OH⁻-induced Si–H bond rupture in Si(SiH3)3-H (a molecular model of silicon) in aqueous media, 2 extra explicit H2O, [etchant] = 1 M, associative pathway / PBE0-D3(BJ)/SMD//B3LYP-D4 (remark: this method missed its lab check) / Gibbs free energy of association of the separated reactants into the reactant complex at 25 °C: 31.8 kJ mol⁻¹ / Gibbs energy of activation Δ‡G for TS1 measured from the isolated reactants (formation of the Si-O bond, 25 °C): 44.7 kJ mol⁻¹ / free energy of intermediate 1 (adduct) at 25 °C with respect to the separated reactants: 24.5 kJ mol⁻¹ / G_rel(TS2) at 25 °C (Si–H bond rupture, isolated reactants = 0): 62.1 kJ mol⁻¹ / ΔG(separated reactants → Int2) at 25 °C, with the bond cleaved and a new substituent on the central atom: 47.7 kJ mol⁻¹ / ΔG(separated reactants → product complex) at 25 °C: -44.0 kJ mol⁻¹
Si3Ge:Tl (P-4m2, [Tl] = 7.5×10²⁰ cm⁻³, 2.08% of Si sites), ordered alloy, neutral dopant supercell, mm2 site bonded to 2 Si and 2 Ge, cell not relaxed after doping (undoped r2SCAN lattice), no spin-orbit / TASK on r2SCAN geometries (remark: not checked against measurements; another form is close in energy, and other methods may prefer it; the mass is rough, as the band is strongly mixed) / ratio of doped to pristine band group velocity at the Fermi level, with supercell folding corrected for: 0.94
interstitial Cl near the interface of amorphous SiO2 on amorphous InGaZnO4, 0.1 Å into the amorphous InGaZnO4 from interface 2, bonded to 1 O at charge +1, bonded to 1 In + 1 Si at charge -1 / HSE06 hybrid DFT (remark: one site in one model) / total spin magnetic moment (q = +1): 0.00 Bohr magnetons / distance from the Cl atom to its nearest bonded neighbor, O, in the +1 charge state: 1.748 Å / net atomic charge on the Cl atom from IAO population analysis, charge state +1: 0.33 e
amorphous Si2N2O with 1.7 × 10¹⁴ NH2/cm², 3.4 × 10¹⁴ OH/cm² and 3.4 × 10¹⁴ NH/cm², etch step (*N)(*O)2Si(NH2) + HF(g) → (*N)(*O)2SiF + NH3(g) (HF replacing NH2), Si center, neighbors before reaction O (1.63 Å), O (1.64 Å), N (1.71 Å) and N (1.72 Å), scission of the 1.71 Å bond, 1.18 nm² cell / rev-vdW-DF2//r2SCAN+rVV10 (remark: r2SCAN+rVV10 missed its lab check on barriers; its edge-sharing tetrahedra may be unusually reactive; one patch of a glass that a learned potential made; one site of one small amorphous model; the surface is metastable, as it has a lower form) / E_act (adsorbed reactants → TS): 0.56 eV / transition-state energy relative to the separated reactants: -0.38 eV / energy barrier for the back reaction from the adsorbed product complex: 0.97 eV
zircon-type HfSiO4, complex of a F atom occupying an O lattice site and a N atom occupying an O lattice site (FO–NO), charge +1, spin 1/2, about Cs symmetry, nucleus: O with 1 Si at 1.63 Å and 2 Hf at 2.10 to 2.32 Å, 2.96 Å from the atom with the most spin, mean of 2 alike / HSE06 hybrid DFT / smallest-magnitude principal value of the ¹⁷O hyperfine tensor: -1.78 MHz / principal component of A(¹⁷O) with the second-largest magnitude: -1.87 MHz / principal component of A(¹⁷O) with the largest absolute value: -8.27 MHz / core-polarization contribution to the ¹⁷O isotropic hyperfine coupling constant: 1.55 MHz
Ni2Si (Pnma), V migration by the vacancy mechanism, on Ni's site, paired with a vacancy of Ni, axes b < a < c / r2SCAN meta-GGA (remark: this method missed its lab check) / E_a for diffusion at constant c_v: 1.59 eV
HfZrO4 (#7), complex of H at an interstitial site and H at an interstitial site (H_i–H_i), polar orthorhombic phase, Hf and Zr in alternate (001) planes, charge -2, C1 symmetry, local vibrational mode: the 4th highest of 6 / r2SCAN meta-GGA / harmonic vibrational frequency: 1272 cm^-1 / harmonic vibrational frequency of the doubly deuterated defect (both H → D): 922 cm^-1
wurtzite GaN (#186), Nb atom occupying a Ga lattice site (NbGa), charge +1, spin 1/2, about C1 symmetry, nucleus: Ga with 4 N at 1.93 to 1.96 Å, 3.28 Å from the atom with the most spin, the lower in isotropic coupling's size of 2 such / HSE06 hybrid DFT / ⁶⁹Ga quadrupolar coupling constant C_Q: 10.4 MHz / electric field gradient asymmetry parameter: 0.61 / spin density integrated over the atom's Voronoi cell: 0.009 electrons / PAW-sphere s spin population of the atom: 0.004 electrons / p-projected spin magnetization within the atom's PAW sphere: 0.005 electrons / N_d↑ − N_d↓ in the atom's PAW sphere: 0.001 electrons
hexagonal 2H-MoTe2 (P63/mmc) with Te sites 1% occupied by P (2.6×10²⁰ dopants/cm³), bulk layered structure, periodically repeated neutral impurities, r2SCAN+rVV10 lattice of the pure host, spin-orbit coupling not included / r2SCAN on r2SCAN+rVV10 geometries (remark: not checked against measurements) / E_c(K) − E_CBM in the undoped host: 0.138 eV / doping-induced change in the separation of the K conduction valley from the CB minimum: -0.020 eV / depth of the K valence valley below the VBM, undoped host: 0.071 eV
α-cristobalite SiO2(101) with 4.9 single silanols per nm², O atom (in H2IO3Si; bonded to H and O; accepting an H bond from O, donating an H bond to O) of the adsorbed product of the step O-SiH2I* + O3 → O-SiHI(OOOH)* (earlier: SiH2I2 binds at O-H and loses I as HI), coverage 0.61 per nm² / PBEsol ΔSCF on r2SCAN+rVV10 geometries (remark: its lab check passed, but had no case like this; the product may have lower forms) / O 1s core-level binding energy (CLBE, from the surface's pre-adsorption vacuum level, aligned to one measured peak): 539.73 eV / XPS chemical shift of O 1s from the substrate component: 1.79 eV
atomic fluorine on Cu(110), F coverage 1.8 atoms/nm², lowest-energy site / RPBE on rescaled rev-vdW-DF2 geometries (remark: the same calculation in rev-vdW-DF2 missed its lab check on pure metals; has an imaginary mode, so a lower structure may lie near) / reaction energy of HF(g) → F* + ½ H2(g), negative if exothermic: -0.34 eV
Ga-Zn-O in the amorphous phase (Ga:Zn at. ratio 1:1), O atom (neighbours Ga at 1.82 Å (which has 4 O), Ga at 1.84 Å (4 O), Zn at 2.08 Å (4 O); 2.6 Å from the defect) at an O vacancy with one H 2.5 Å away (charge -1; as H on metal; the missing O was bonded to 1 Ga and 2 Zn; the metals nearest to the vacant site are Ga at 1.6 Å, Zn at 1.7 Å, Zn at 2.2 Å, Ga at 2.9 Å and Ga at 3.3 Å) / LAK on r2SCAN geometries (remark: such values missed their lab check; a learned potential made the glass; metals trap two of the electrons) / ¹⁷O NMR quadrupolar coupling parameter C_Q: 5.32 MHz / quadrupolar asymmetry parameter η_Q: 0.15